Computed values

The tungsten–aluminum complex (WHf–AlHf) in hafnium zirconate in Pc (polar orthorhombic phase, Hf and Zr in alternate (001) planes, charge -2, spin 3/2, about C1 symmetry, nucleus: Zr with 7 O at 2.05 to 2.29 Å, 3.42 Å from the atom with the most spin) was studied in r2SCAN on HSE06 geometries (remark: hardly checked against measurements for such a metal; the isotropic part lacks core polarization; in a test radical the isotropic part was over 25% off the all-electron value), where its b(⁹¹Zr) (axial hf coupling, A∥ = a + 2b) equals -0.28 MHz. Cl on O's site next to N on O's site in monoclinic ZrO2 in P21/c (charge -1, spin 1/2, on the O site with 4 Zr at a mean 2.21 Å and the O site with 3 Zr at a mean 2.09 Å, about C1 symmetry, nucleus: Zr with 7 O at 2.06 to 2.28 Å, 3.11 Å from the atom with the most spin) was studied in PBEsol on HSE06 geometries (remark: hardly checked against measurements for such a metal; the orbital term is left out, and may be large; the isotropic part lacks core polarization), where its b(⁹¹Zr) (axial hf coupling, A∥ = a + 2b) equals -6.64 MHz.